At the optB88-vdW//rev-vdW-DF2 level, the reaction MoO2(acac)2* → MoO2(CH3C(O)CHC(CH2)O)(acac)* + H* on Mo(321) precovered with 5.4 CH3 per nm² (1.67 nm² cell, acac: acetylacetonate) (remark: the same calculation in rev-vdW-DF2 missed its lab check on clean surfaces' barriers; a stray imaginary mode, so a lower structure may lie near; the layer rearranges into a higher form than its reference, and a lower one may exist; the search may have missed a lower arrangement of the layer; the clean surface was searched harder than the layer; it binds differently on the clean surface) shows an energy of the transition state less that on the clean surface, both relative to the gas of 2.22 eV.

At the ωB97M-V//ωB97X-D3(BJ) level, the gas-phase adduct of Al(C₂H₅)(NH₂)₂ with NH₃ preceding protonolysis to Al(NH₂)₃ and C₂H₆ (singlet spin state) (remark: not checked against measurements) shows an enthalpy at 298 K relative to the separated reactants of -77.2 kJ/mol.

At the RPBE//rev-vdW-DF2 level, the reaction SiH2Cl2* → SiH2Cl* + Cl* on Si-terminated NiSi2(111) precovered with 8.7 Cl per nm² (1.15 nm² cell) (remark: the surface itself rearranges; the layer rearranges into a higher form than its reference, and a lower one may exist; the barrier may be too high, as the path starts above the reactants' lowest state) shows a reverse activation barrier from the separately adsorbed products of 1.24 eV.

According to ωB97M-V//ωB97X-D3(BJ), gaseous Hf(OMe)4(OMe2) (name: (dimethyl ether)tetramethoxohafnium) has a O 2p share of the orbital emptied by vertical ionization of 79 %, a H 1s share of the orbital emptied by vertical ionization of 14 %, a C 2p share of the orbital emptied by vertical ionization of 5 % and a root-mean-square radius of the orbital emptied by vertical ionization of 2.3 Å.

According to DLPNO-CCSD(T)/CBS//B3LYP-D4 plus ωB97M-V/SMD solvation with no outer waters and a literature proton hydration energy, the deprotonation of [Pd(C₂H₇NO)(H₂O)₂]²⁺ in water to give [Pd(C₂H₆NO)(H₂O)₂]⁺ and H⁺ (ligand, in any protonation state: ethanolamine) (remark: the same calculation in ωB97M-V/SMD missed its lab check; the method's mean absolute error on like measurements is 4.4 log units) has a pKa at 25 °C of -0.3.

According to DFT-PBEsol, rock-salt-structured CaO with Ca-site Zn substitution (2 in 16 f.u.) (one quasi-random cell, stress-free, space group Fmm2, pseudocubic axes a ≤ b ≤ c, single domain at 0 K and fixed strain) (remark: the same calculation in r2SCAN+rVV10 missed its lab check; functionals disagree on whether it's polar; the cell is polar, so this may be a frozen ferroelectric's response) has a lowest principal static permittivity of 23.3, a middle principal static permittivity of 43.0 and a highest principal static permittivity of 55.1.

At the ωB97M(2) with measured sublimation enthalpies level, the reaction Ru(C6H6)(chd)(g) + 31/3 O3(g) → Ru(s) + 12 CO2(g) + 7 H2O(g) (chd: 1,3-cyclohexadiene) (remark: the same calculation in ωB97M-V missed its lab check) shows a reaction enthalpy at 298 K of -86.66 eV.

According to r2SCAN+rVV10, the tetragonal (P42/nmc) phase of ZrO₂ doped with Ga on 12.5% of cation sites, with 3.12% of the O sites vacant for charge compensation (coherent with the (001) plane of the polar phase at 0% biaxial strain, in its own most stable orientation, one SQS supercell (Zr₂₈Ga₄O₆₂)) (remark: this method missed its lab check; the polar phase is strongly distorted; the tetragonal cell is distorted, and is tetragonal only on average) has an energy relative to the polar Pca21 film of -22.5 meV per formula unit.

At the optB88-vdW//rev-vdW-DF2 level, the reaction Ni(CH2CHCH2)(Cp)* → Ni(CH2CHCH)(Cp)* + H* on Ni/Si-terminated NiSi(111) precovered with 2.6 N(CH3)2 per nm² (A = 1.16 nm²) (remark: the same calculation in rev-vdW-DF2 missed its lab check on clean surfaces' barriers; the layer rearranges into a higher form than its reference, and a lower one may exist; the barrier may be too low, as DFT didn't follow the whole path) shows an activation barrier from the adsorbed reactant of 1.27 eV.

At the transition-state theory on RPBE//r2SCAN+rVV10 level, the reaction N-Ti(NH2)2(NMe2)* + NH3 → N-Ti(NH2)3* + HNMe2 (co-reactant's ligand exchange; following N-H* + Ti(NMe2)4 → N-Ti(NMe2)3* + HNMe2 and then N-Ti(NMe2)3* + NH3 → N-Ti(NH2)(NMe2)2* + HNMe2 and then N-Ti(NH2)(NMe2)2* + NH3 → N-Ti(NH2)2(NMe2)* + HNMe2; the grafted Ti is bonded to one NH of the surface) on β-Si3N4(0001) with 6.0 NH2 and 6.0 NH per nm² (1.50 nm² cell) (remark: r2SCAN+rVV10 missed its lab check on barriers) shows a log10 of the rate of crossing the barrier in s⁻¹ (from the gas at 1 Torr, per free site, 100 °C) of -13.8, a log10 of the rate of crossing the barrier in s⁻¹ (from the gas at 1 Torr, per free site, 200 °C) of -10.4, a log10 of the rate of crossing the barrier in s⁻¹ (from the gas at 1 Torr, per free site, 300 °C) of -8.2 and a log10 of the rate of crossing the barrier in s⁻¹ (from the gas at 1 Torr, per free site, 400 °C) of -6.6.

At the DFT-r2SCAN level, an In atom (bonded to 5 O; 3.89 Å from the defect) at an O vacancy holding one H (charge +1; as H on metal; the missing O was bonded to 1 In and 2 Ga; nearest metals Ga at 2.0 Å, In at 2.1 Å, Ga at 2.2 Å, Ga at 3.1 Å and In at 3.6 Å) in amorphous multicomponent oxide with In, Ga and Zn cations in a mole ratio of 1:4:1 (remark: not checked against measurements; a learned potential made the glass; without the cell's charged background, about 0.2 eV higher per unit of positive charge; with the core hole its sign may differ) shows an initial-state In 1s binding-energy shift (relative to its element's mean in the defect-free film) of 0.11 eV and an initial-state In 1s binding-energy shift (relative to the same atom without the defect) of -0.02 eV.

At the optB86b-vdW on r2SCAN geometries level, gallium substituting for aluminum in NbAl₃ (I4/mmm) (most stable of the symmetry-inequivalent sites) (remark: not checked against measurements) shows a solution energy (against bulk Ga and bulk Al) of 0.07 eV.

According to DD-r2SCAN, La on Hf's site next to Ta on Hf's site in HfZrO4 (Pc) (an ordered alloy, in its lowest form at each charge) (remark: the spin is unsure; not checked against measurements) has a relaxation volume (charge -2, Fermi level at the valence band top) of 14.1 Å³, a relaxation volume (charge -2, Fermi level at the conduction band bottom) of 9.8 Å³, a slope of the formation energy with tensile biaxial strain in the (001) plane (charge -2, Fermi level at the valence band top) of -177 meV/% and a slope of the formation energy with tensile strain under uniaxial stress along [100] (charge -2, Fermi level at the valence band top) of -28 meV/%.

At the DD-PBE0 on HSE06 geometries level, Pt on Si's site in 3C-SiC (F-43m) (3C polytype, charge 0, spin 1, about Cs symmetry, nucleus: Si with 4 C at 1.84 to 1.88 Å, 3.13 Å from the atom with the most spin) (remark: the ground state is unsure) shows a net spin on the atom (in its Voronoi cell) of 0.026 electrons.

According to r2SCAN+rVV10, the reaction Al-O + H2 → Al-H + H-O of one molecule with one Al-O bond in a-Al₂SiO₅ (single reaction site picked for a low TS: breaking bond 1.92 Å, first shell of attacked Al 5 O, first shell of leaving O 3 Al, angles to the bond at leaving atom 124° and 127°) (remark: a learned potential made the glass) has a calculated gap of the cell at Γ (before the molecule comes) of 4.63 eV, a calculated gap of the cell at Γ (with the molecule beside it, before it reacts) of 4.77 eV, a calculated gap of the cell at Γ (at the transition state) of 4.84 eV and a calculated gap of the cell at Γ (in the product) of 4.82 eV.

At the RPBE//r2SCAN+rVV10 level, the reaction AlMe2(OiPr) → AlMe(OiPr)* + Me* (dissociative adsorption) on unpassivated Al(111) surface (surface supercell of 1.10 nm²) (remark: not checked against measurements) shows an adsorption energy before reaction (negative if bound) of -0.33 eV, a reaction energy (from the separated reactants to the product) of 0.18 eV and a reaction energy (from the separated reactants to the product, at the best site found) of -0.08 eV.

At the DFT-HSE06 level, In on Hf's site in HfO2 (Pca21) (charge 0, spin 1/2, about C1 symmetry, nucleus: O with 3 Hf at 2.10 to 2.22 Å and 1 O at 2.32 Å, 2.32 Å from the atom with the most spin) (remark: a lower, rearranged state exists; the electron may be partly the host's own) shows a principal ¹⁷O hyperfine value (smallest in size) of 13.5 MHz, a principal ¹⁷O hyperfine value (middle in size) of 14.7 MHz, a principal ¹⁷O hyperfine value (largest in size) of -182 MHz and a core-polarization part of the isotropic ¹⁷O hyperfine coupling of 56.1 MHz.

According to rev-vdW-DF2, the reaction Ir(hfac)(CO)2(g) + 5/2 O2(g) → Ir(s) + 5/2 CF2O(g) + 2 CO2(g) + 5/2 CO(g) + HF(g) (hfac: hexafluoroacetylacetonate) (remark: this method missed its lab check, putting depositions too far uphill) has an electronic reaction energy of -8.55 eV, a reaction free energy with each gas at 1 bar (200 °C) of -12.12 eV, a reaction free energy with each gas at 1 bar (300 °C) of -12.81 eV and a reaction free energy with each gas at 1 bar (400 °C) of -13.50 eV.

According to ωB97X-D3(BJ), gaseous CrCp(OH)⁺ (quartet, cation of: (cyclopentadienyl)(hydroxo)chromium) has a Hirshfeld charge on the Cr atom of 0.76 e, a Hirshfeld charge on the cyclopentadienyl ligand of 0.36 e, a Hirshfeld charge on the hydroxo ligand of -0.12 e, a Hirshfeld spin population on the Cr atom of 3.02, a Hirshfeld spin population on the cyclopentadienyl ligand of -0.03 and a Hirshfeld spin population on the hydroxo ligand of 0.01.

At the DFT-r2SCAN level, Ni on Al's site in α-Al2O3 (R-3c) (net spin 2 μB at charge -1 and 1 μB at charge -2) (remark: from an extrapolated curve; such barriers missed their lab check, and real ones can be far lower) shows a classical capture barrier from the configuration-coordinate curves (electron capture at charge -1) of 0.08 eV and a Marcus capture barrier (electron capture at charge -1) of 0.08 eV.

At the r2SCAN ΔSCF on r2SCAN+rVV10 geometries level, an F atom (in F5W; bonded to W; accepting 2 H bonds from N; one of 4 alike) of the adsorbed product of the step N-H* + WF6 → N-WF5* + HF on TiN(111) with a full NH adlayer extending the nitrogen sublattice (adsorbed at a surface density of 1.08 × 10¹⁴ per cm²) (remark: not checked against measurements; an idealized termination; the product may have lower forms) shows a core-level F 1s binding-energy shift (relative to F bonded to W in gaseous WF6, after adding the adsorbate-free surface's work function) of -6.03 eV, an initial-state part of the F 1s shift (relative to F bonded to W in gaseous WF6, after adding the adsorbate-free surface's work function) of -3.36 eV and a final-state (screening) part of the F 1s shift (relative to F bonded to W in gaseous WF6, after adding the adsorbate-free surface's work function) of -2.67 eV.

At the ωB97X-D3(BJ) level, the gas-phase conversion of Ti(NH₂)₂I₂ to Ti(NH₂)₃I via protonolysis by NH₃ with release of HI shows a Ti-I distance (reacting bond in the first reactant) of 2.55 Å, a Ti-I Mayer bond order (reacting bond in the first reactant) of 1.11, a Hirshfeld charge on the Ti in the first reactant of 0.40 e, a H-N distance (reacting bond in the second reactant) of 1.01 Å and a H-N Mayer bond order (reacting bond in the second reactant) of 1.00.

At the DFT-PBEsol level, Co (P6₃/mmc) (uniaxial strain εzz, z ⊥ (10-10), εxx = εyy = εxy = 0) shows a distance between the Co-Co neighbours that the load stretches most (at 0% tensile strain) of 2.457 Å, a distance between the Co-Co neighbours that the load stretches most (at 1.2% tensile strain) of 2.479 Å, a distance between the Co-Co neighbours that the load stretches most (at 3% tensile strain) of 2.513 Å, a distance between the Co-Co neighbours that the load stretches most (at 6% tensile strain) of 2.569 Å, a distance between the Co-Co neighbours that the load stretches most (at 9% tensile strain) of 2.625 Å and a distance between the Co-Co neighbours that the load stretches most (at 12% tensile strain) of 2.682 Å.

According to DFT-r2SCAN, Au migration by the vacancy mechanism in RuSi (Pm-3m) (on Ru's site, paired with a vacancy of Ru, rich limits set by the pure elements or spontaneous vacancies, ignoring other compounds) (remark: this method missed its lab check; may not be converged with the cell's size; an upper bound; diffusion in real samples may be far faster) has an activation energy of diffusion with equilibrium vacancies (Ru-rich) of 4.32 eV and an activation energy of diffusion with equilibrium vacancies (Si-rich) of 4.05 eV.